Calculated properties

* Sn4S5SeTe2 [Pm], O incorporated on the S sublattice (OS) (site 3 of 5), 1 of 10 replaced: rev-vdW-DF2 near-Fermi-level density of states (DOS, window half-width ≈ 0.4 eV) 0.246 states/eV per atom
* Mo4WNb2 [R3m], Ta incorporated on the Nb sublattice (TaNb) (site 1 of 2), 1 of 8 replaced: DFT-HSE06 near-Fermi-level density of states (DOS, window half-width ≈ 0.4 eV) 0.392 states/eV per atom
* MgAl23N16As8 [P3m1]: DFT-HSE06 near-Fermi-level density of states (DOS, window half-width ≈ 0.4 eV) 0.059 states/eV per atom
* Bi3Au2 [P63/mmc], Ag incorporated on the Au sublattice (AgAu), 1 of 12 replaced: DFT-r2SCAN near-Fermi-level density of states (DOS, window half-width ≈ 0.4 eV) 0.376 states/eV per atom
* WP2 [Cmc21], Au substituting for W, 12.5% Au: TASK (remark: doubtful: the average over energy may be far from the value at the Fermi level itself, and can even change the other way) near-Fermi-level density of states (DOS, window half-width ≈ 0.4 eV) 0.223 states/eV per atom
* BiAu4Ba [F-43m]: rev-vdW-DF2 (remark: doubtful) near-Fermi-level density of states (DOS, window half-width ≈ 0.4 eV) 0.337 states/eV per atom
* Bi2ZnPd9 [P4/mmm]: HSE12 near-Fermi-level density of states (DOS, window half-width ≈ 0.4 eV) 0.249 states/eV per atom
* CaZn4Si3 [P4/mmm], neutral Si interstitial, 32-atom cell: DFT-HSE06 near-Fermi-level density of states (DOS, window half-width ≈ 0.4 eV) 0.177 states/eV per atom
* Cu4Ca2Si3P [P4mm], neutral Cu on the Si site (CuSi) (site 3 of 3), 40-site supercell: DFT (LDA) near-Fermi-level density of states (DOS, window half-width ≈ 0.4 eV) 0.278 states/eV per atom
* W2Zr3 [Fmmm]: DFT-PBEsol (remark: doubtful: it relaxed to a cell whose proportions differ from the given one's by over 8%) near-Fermi-level density of states (DOS, window half-width ≈ 0.4 eV) 1.405 states/eV per atom
* Rh5Ru7 [P3m1]: HISS (remark: doubtful: the cells may be in different spin or electronic states, so their differences needn't come from the stated change) near-Fermi-level density of states (DOS, window half-width ≈ 0.4 eV) 0.774 states/eV per atom
* TaPtSi [P21/m]: SOGGA near-Fermi-level density of states (DOS, window half-width ≈ 0.4 eV) 0.306 states/eV per atom